Calculated properties

formula & system & theory & remark & segregation energy from the film's middle (negative if favorable) [eV per Y] \\
\hline
a free-standing (111) film of 6 cation layers cut from polar orthorhombic (Pca21) HfO2 & polar axis c, with 1 × (OH⁻ added on the positive face and H⁺ added on the negative face), doped with 2 Y for Hf and 1 O vacancy per 45 Å² cell, dopants in the outermost cation layer at the polarization's positive face & one-shot HSE06 on r2SCAN+rVV10 orbitals and geometries & the same calculation in r2SCAN+rVV10 missed its lab check; includes a lasting rearrangement of the host & -1.252 \\
anatase TiO$_2$ (101) (bulk I41/amd, free-standing slab, 6 cation layers) & unpassivated slab, 2×1 in-plane supercell, 1 Y in place of Ti and 1 H interstitial per 39 Å², dopants in the outermost cation plane & one-shot HSE06 on r2SCAN+rVV10 orbitals and geometries & the same calculation in r2SCAN+rVV10 missed its lab check & -0.712 \\
a free-standing (100) film of 6 cation layers cut from polar orthorhombic (Pca21) ZrO2 & polar axis c, 1×2 cell, bare, doped with 1 Y for Zr and 1 interstitial H per 51 Å² cell, dopants in the outermost cation layer & one-shot HSE06 on r2SCAN+rVV10 orbitals and geometries & the same calculation in r2SCAN+rVV10 missed its lab check; the doped film is only metastable; the doped film is only metastable with the dopants in the middle & -1.607 \\
unsupported (101) nanosheet comprising 6 cationic layers of t-Hf$_{0.5}$Zr$_{0.5}$O$_2$ (P42/nmc) & indexed on a 3.6 × 3.6 × 5.2 Å cell, Hf and Zr in alternate planes, with 2 H2O taken up on each face, doped with 2 Y for Hf and 1 O vacancy per 45 Å² cell, dopants in the outermost cation layer at the face with the higher vacuum level before doping & PBEsol on r2SCAN+rVV10 geometries & the same calculation in r2SCAN+rVV10 missed its lab check & -0.280 \\